Calculated properties

Zr6Pd16In7 (Fm-3m, #225), (100)-oriented surface
functional: DFT (r2SCAN)
work function: 4.22 eV

BaRh8Ga6Bi2 (P4/mmm, #123), (001)-oriented surface
functional: DFT (r2SCAN)
work function: 2.13 eV